DFT results

We ran HSE06 ΔSCF on r2SCAN+rVV10 geometries on a C atom (in C6H14O3V; bonded to H, O and 2 C; one of 2 alike) of the adsorbed product of the step O-H* + VO(OiPr)3 → O-VO(OiPr)2* + iPrOH on α-cristobalite SiO2(101) with 4.9 single silanols per nm² (coverage 0.61 per nm²) (remark: its lab check passed, but had no case like this; the product may have lower forms) and found that its BE(C 1s) relative to E<sub>vac</sub> of the surface prior to adsorption (single-line experimental calibration) is 292.26 eV.